Simulation summary

Q: What does EAM (force field) give for Co7Pd2Ni (P3m1)?
A: The C44 is 52.45 GPa and the polycrystalline Poisson's ratio ν (Hill average) is 0.352.

Q: What does SevenNet-0 (machine-learned potential) give for Cs2SbOF5 (I4mm)?
A: The C44 is 5.37 GPa, the polycrystalline Poisson's ratio ν (Hill average) is 0.302, the vL (polycrystal) is 2.174 km/s, the transverse acoustic velocity vT in polycrystalline form is 1.158 km/s and the elastic Debye temperature θD is 134.9 K.

Task: estimate the PET-OMat-S (machine-learned potential) result for Zr5GaIn2 (I4/mcm).
Answer: C44 24.27 GPa, frequency of the highest optical mode at Γ in the computed cell 215.6 cm-1, polycrystalline Poisson's ratio ν (Hill average) 0.320, vL (polycrystal) 4.637 km/s, transverse acoustic velocity vT in polycrystalline form 2.388 km/s and elastic Debye temperature θD 284.8 K

Task: estimate the DFT-PBEsol result for La2Cu2GeSn (P-6m2).
Answer: C44 48.95 GPa, polycrystalline Poisson's ratio ν (Hill average) 0.262, vL (polycrystal) 4.359 km/s, transverse acoustic velocity vT in polycrystalline form 2.474 km/s and elastic Debye temperature θD 289.3 K

Task: estimate the PET-OMat-S (machine-learned potential) result for BSiGeP (P-4).
Answer: C44 97.83 GPa, frequency of the highest optical mode at Γ in the computed cell 729.9 cm-1, polycrystalline Poisson's ratio ν (Hill average) 0.194, Vickers hardness HV from an empirical formula 12.43 GPa, vL (polycrystal) 7.708 km/s and transverse acoustic velocity vT in polycrystalline form 4.749 km/s

Q: What does GFN1-xTB (tight binding) give for Ga4NPAs2 (I-42m)?
A: The C44 is 44.29 GPa, the polycrystalline Poisson's ratio ν (Hill average) is 0.272, the Vickers hardness HV from an empirical formula is 5.490 GPa, the vL (polycrystal) is 4.892 km/s, the transverse acoustic velocity vT in polycrystalline form is 2.740 km/s and the elastic Debye temperature θD is 332.8 K.

Task: estimate the MACE-MPA-0 (machine-learned potential) result for Fe5Co4 (I4/mmm).
Answer: C44 135.8 GPa, polycrystalline Poisson's ratio ν (Hill average) 0.303, vL (polycrystal) 6.462 km/s, transverse acoustic velocity vT in polycrystalline form 3.438 km/s and elastic Debye temperature θD 504.2 K

Task: estimate the PET-OMat-S+D3(BJ) (machine-learned potential) result for CsLaTe2 (R-3m).
Answer: C44 18.07 GPa, polycrystalline Poisson's ratio ν (Hill average) 0.272, vL (polycrystal) 2.948 km/s, transverse acoustic velocity vT in polycrystalline form 1.651 km/s and elastic Debye temperature θD 157.1 K

Task: estimate the Stillinger-Weber (force field) result for Cd4ZnS4Se (R3m).
Answer: C44 37.01 GPa, polycrystalline Poisson's ratio ν (Hill average) 0.240, vL (polycrystal) 4.894 km/s, transverse acoustic velocity vT in polycrystalline form 2.862 km/s and elastic Debye temperature θD 325.7 K

Task: estimate the MACE-MPA-0 (machine-learned potential) result for Ti4CoPd (P4/mmm) (remark: doubtful: it relaxed to a cell whose proportions differ from the given one's by over 8%).
Answer: C44 67.44 GPa, polycrystalline Poisson's ratio ν (Hill average) 0.367, vL (polycrystal) 5.824 km/s, transverse acoustic velocity vT in polycrystalline form 2.669 km/s and elastic Debye temperature θD 361.2 K

Task: estimate the PET-OMat-S (machine-learned potential) result for IrCo6 (P-6m2).
Answer: C44 85.88 GPa and polycrystalline Poisson's ratio ν (Hill average) 0.269

Q: What does DFT-r2SCAN give for CuCd2InS4 (I-42m)?
A: The C44 is 30.67 GPa, the polycrystalline Poisson's ratio ν (Hill average) is 0.357, the vL (polycrystal) is 4.467 km/s, the transverse acoustic velocity vT in polycrystalline form is 2.107 km/s and the elastic Debye temperature θD is 247.4 K.

Q: What does PET-OMAD-S (machine-learned potential) give for CaCu4Zn2 (I4/mmm)?
A: The C44 is 29.13 GPa, the polycrystalline Poisson's ratio ν (Hill average) is 0.326, the vL (polycrystal) is 4.472 km/s, the transverse acoustic velocity vT in polycrystalline form is 2.275 km/s and the elastic Debye temperature θD is 313.1 K.

Task: estimate the EAM (force field) result for MoFe4 (P-1).
Answer: C44 112.4 GPa, polycrystalline Poisson's ratio ν (Hill average) 0.304, vL (polycrystal) 5.878 km/s, transverse acoustic velocity vT in polycrystalline form 3.121 km/s and elastic Debye temperature θD 448.5 K

Task: estimate the PET-OMat-S (machine-learned potential) result for BaSr3Zn2 (P4mm).
Answer: C44 9.54 GPa, polycrystalline Poisson's ratio ν (Hill average) 0.213, vL (polycrystal) 2.857 km/s, transverse acoustic velocity vT in polycrystalline form 1.726 km/s and elastic Debye temperature θD 167.3 K

Q: What does MACE-MPA-0 (machine-learned potential) give for SnGe3Si3 (R3m)?
A: The C44 is 29.85 GPa, the polycrystalline Poisson's ratio ν (Hill average) is 0.292 and the Vickers hardness HV from an empirical formula is 5.026 GPa.

Task: estimate the PET-MAD-S 1.6 (machine-learned potential) result for Y4ScS4 (I4/m).
Answer: C44 36.59 GPa, polycrystalline Poisson's ratio ν (Hill average) 0.232, vL (polycrystal) 5.752 km/s, transverse acoustic velocity vT in polycrystalline form 3.396 km/s and elastic Debye temperature θD 397.4 K

Task: estimate the SevenNet-0 (machine-learned potential) result for CaY4Rh5 (P4/mmm).
Answer: C44 28.51 GPa, polycrystalline Poisson's ratio ν (Hill average) 0.350, vL (polycrystal) 4.115 km/s, transverse acoustic velocity vT in polycrystalline form 1.978 km/s and elastic Debye temperature θD 242.2 K

Q: What does PET-OMAD-S (machine-learned potential) give for Ti2W2CN (I-4m2)?
A: The C44 is 88.90 GPa, the polycrystalline Poisson's ratio ν (Hill average) is 0.309, the vL (polycrystal) is 5.593 km/s, the transverse acoustic velocity vT in polycrystalline form is 2.938 km/s and the elastic Debye temperature θD is 425.3 K.

Q: What does PET-OMat-S+D3(BJ) (machine-learned potential) give for ZrSHBr (R3m)?
A: The C44 is 8.08 GPa and the polycrystalline Poisson's ratio ν (Hill average) is 0.257.

Task: estimate the DFT (LDA) result for Cs2AlHF4 (P4/mmm).
Answer: C44 26.51 GPa, polycrystalline Poisson's ratio ν (Hill average) 0.258, vL (polycrystal) 3.943 km/s, transverse acoustic velocity vT in polycrystalline form 2.252 km/s and elastic Debye temperature θD 282.4 K

Q: What does PET-OMat-S (machine-learned potential) give for Ga5PAs3Sb (R3m)?
A: The C44 is 32.94 GPa, the polycrystalline Poisson's ratio ν (Hill average) is 0.241, the Vickers hardness HV from an empirical formula is 5.444 GPa, the vL (polycrystal) is 4.623 km/s, the transverse acoustic velocity vT in polycrystalline form is 2.702 km/s and the elastic Debye temperature θD is 307.5 K.

Task: estimate the EAM (force field) result for Ta2MoCo (P4/mmm).
Answer: C44 87.91 GPa, polycrystalline Poisson's ratio ν (Hill average) 0.342, vL (polycrystal) 4.423 km/s, transverse acoustic velocity vT in polycrystalline form 2.167 km/s and elastic Debye temperature θD 289.7 K

Task: estimate the PET-MAD-S 1.6 (machine-learned potential) result for BeAg2SnTe4 (I-42m).
Answer: C44 24.83 GPa, polycrystalline Poisson's ratio ν (Hill average) 0.324, vL (polycrystal) 3.400 km/s, transverse acoustic velocity vT in polycrystalline form 1.736 km/s and elastic Debye temperature θD 185.5 K